Rb3TiF6 (space group P-1) / HSE06 hybrid DFT / sizes of the largest moments within atomic spheres (Ti) 0.72 μB
Ta2Zn3Al (space group P63/mmc) / r2SCAN meta-GGA / formation energy -0.3 eV/atom
CoZn3 (space group I4/mmm) / r2SCAN meta-GGA / volume 13 Å³/atom
Zn2Fe3CrO8 (space group R-3m) / HSE06 hybrid DFT / sizes of the largest moments within atomic spheres (Fe) 4.05 μB / sizes of the largest moments within atomic spheres (Cr) 2.47 μB / sizes of the largest moments within atomic spheres (O) 0.30 μB
Cu2NiIrO6 (space group R3) / r²SCAN+U / nearest neighbours (Ir–O) 1.95 Å / nearest neighbours (Cu–O) 1.97 Å / nearest neighbours (Ni–O) 1.99 Å
La4PtSe2S (space group P2/m) / r²SCAN+rVV10 / electrons per atom (filled shells, Se 4p) 4.5 / band centre from the Fermi level (filled shells, Se 4p) -4.08 eV / electrons per atom (filled shells, S 3p) 4.5 / band centre from the Fermi level (filled shells, S 3p) -4.41 eV
PdPtAg4 (space group Pmmm) / r2SCAN meta-GGA / mean Bader charge (Pd) -0.19 e / mean Bader charge (Pt) -0.40 e / mean Bader charge (Ag) 0.15 e
KCr(SO4)2 (space group P-3) / r²SCAN+U / electron density of states mass 29 m_e / effective density of conduction states at 300 K 4e+21 per cm³ / distance to the next conduction band of its spin 0.00 eV / distance to the conduction bottom of the other spin 0.78 eV / hole mass 12 m_e / hole density of states mass 12 m_e
Cd(O2)Cl2 (space group C2/m) / HSE06 hybrid DFT / calculated least direct gap 4.97 eV
Ba3Si5 (space group Cmcm) / r2SCAN meta-GGA / nearest neighbours (Si–Si) 2.45 Å / nearest neighbours (Ba–Si) 3.38 Å
Sr3Pt2Au (space group Cmmm) / r2SCAN meta-GGA / states at the Fermi level 0.34 per eV per atom
Ba2ZnSe2F2 (space group P-4m2) / r2SCAN meta-GGA / electron density of states mass 0.36 m_e / effective density of conduction states at 300 K 5.4e+18 per cm³ / distance to the next conduction band 0.68 eV / hole mass 1.5 m_e / hole density of states mass 4.6 m_e / effective density of valence states at 300 K 2.5e+20 per cm³